First-principles data

compound; symmetry; system; functional; remark; volume per atom [Å^3/atom]
Lu₂SnO; P4/nmm, #129; +4.5% [110] uniaxial strain; SevenNet-l3i5 (machine-learned potential); -; 20.8
AgCu₂S₂O₁₀; C2/m, #12; at 5 GPa; r²SCAN; doubtful: a label or description may not fit the structure that was computed; 11.0
Tl₄MoS₄; P4̄3m, #215; -; r²SCAN; doubtful; 29.1
TiCo2PtAl2; Amm2; -; PET-OMat-S (machine-learned potential); -; 13.3